Computed values

When the (100) surface of Cd5SeTe4 in I-4m2 (6.8 Å film) is calculated with r²SCAN, the EA is 3.8 eV.
We ran r2SCAN+D3(BJ) on a sheet of Ag1 Bi1 P2 Se6 in R-3, No. 148 (N = 2 layers) and found that its EA is 3.9 eV.
When the (100) Cu2 S4 Si1 Sr1 surface in I-42m, No. 121 (12.3 Å thick film) is calculated with GGA-PBEsol, the EA is 3.3 eV.
When the (11-20) As1 Be1 Li1 surface in P63mc, No. 186 (3.8 Å thick film) is calculated with HSE, the EA is 2.5 eV.
When a (11-20) film of Ca2 F2 S1 (ca. 10 Å thick, in the ordered crystal's own setting, outermost Ca sites occupied by Sr) is calculated with HSE, the EA is 1.1 eV.
When the (11-20) As3 Cd2 K1 Mg2 surface in R-3m, No. 166 (8.8 Å thick film) is calculated with SOGGA, the EA is 3.4 eV.
When the (11-20) surface of BaTiF6 in R-3m (14.8 Å film) is calculated with HSE, the EA is 3.9 eV.
When the (100) S4 Sn1 Zr1 surface in P21, No. 4 (12.5 Å thick film) is calculated with r²SCAN, the EA is 5.9 eV.
We ran HISS on the (11-20) Al1 In1 O3 surface in R3c, No. 161 (5.1 Å thick film) and found that its EA is 3.9 eV.
We ran HISS on the (11-20) surface of CdAlSbS in R3m (6.4 Å film) and found that its EA is 4.0 eV.
We ran GGA-PBEsol on the (010) Cd1 Sb1 Tl1 surface in Pnma, No. 62 (9.9 Å thick film) and found that its EA is 3.9 eV.
We ran r²SCAN on the (11-20) Cd3 Mg2 Se1 Te4 surface in R3m, No. 160 (6.8 Å thick film) and found that its EA is 3.6 eV.
When the (11-20) H2 S1 Se1 Y2 surface in P-3m1, No. 164 (5.6 Å thick film) is calculated with HISS, the EA is 2.7 eV.
We ran LDA+U on the (11-20) surface of O3-NaCoO2 in R-3m (5.8 Å film) and found that its EA is 4.7 eV.
When the (010) S3 Sr1 surface in Aea2, No. 41 (16.1 Å thick film) is calculated with LAK, the EA is 3.5 eV.
We ran rVV10 on a sheet of F2 Hf1 O6 P2 in P-3m1, No. 164 (1 ML) and found that its EA is 3.3 eV.
We ran WC on a neutral Te-on-Se antisite (site 2 of 4) in a sheet of Hf2PtSe4Te2 (27-atom cell) and found that its EA is 4.7 eV.
We ran HISS on a sheet of Al1 Ga1 S1 Se1 in P-3m1, No. 164 (1 ML) (remark: doubtful) and found that its EA is 3.3 eV.
We ran GGA-PBEsol on the (010) double perovskite Ca2ScSbO6 surface (11.3 Å thick film) and found that its EA is 3.8 eV.
When the (11-20) H1 S1 Sc1 surface in P-6m2, No. 187 (5.2 Å thick film) is calculated with HSE, the EA is 3.5 eV.
When the (010) surface of RbAu2PSe4 in I222 (8.0 Å film) is calculated with r²SCAN, the EA is 3.4 eV.
When the (110) surface of Ti2Pt2GaSb in I-42d (10.7 Å film) is calculated with LAK, the EA is 4.2 eV.
When Pb replacing Sn (next to 4 S and 2 Se) in a sheet of Hf1 S3 Se3 Sn2 (doped with 16.7% lead) is calculated with DFT-LDA, the EA is 6.0 eV.
When a sheet of Al1 Cl6 Sc1 in R3, No. 146 (1 ML) is calculated with DFT-LDA, the EA is 4.5 eV.
When the (010) Fe1 Ge1 O1 S1 surface in P212121, No. 19 (3.6 Å thick film) is calculated with HISS (remark: doubtful: this k-mesh is coarse for a metal), the EA is 4.0 eV.
When the (001) Br3 In1 Mg1 surface in Pnma, No. 62 (22.7 Å thick film) is calculated with r²SCAN, the EA is 3.6 eV.
When the (11-20) surface of ZnPbF6 in R-3 (13.1 Å film) is calculated with HISS+SOC, the EA is 6.6 eV.
We ran PBEsol+D3(BJ) on the (010) Ag1 Cd2 Ga1 Se4 surface in Cm, No. 8 (10.4 Å thick film) and found that its EA is 4.3 eV.
When the (100) Cu2 I3 Rb1 surface in Pnma, No. 62 (13.9 Å thick film) is calculated with HSE12s, the EA is 1.9 eV.
When the (110) Co1 Mn1 O4 surface in Imma, No. 74 (6.0 Å thick film) is calculated with r²SCAN, the EA is 6.3 eV.
We ran r²SCAN on the (001) Al1 P3 Si1 surface in Pnma, No. 62 (6.1 Å thick film) and found that its EA is 3.9 eV.
When the (100) Cd2 Mg1 S5 Zn2 surface in Imm2, No. 44 (7.9 Å thick film) is calculated with DFT-LDA, the EA is 4.1 eV.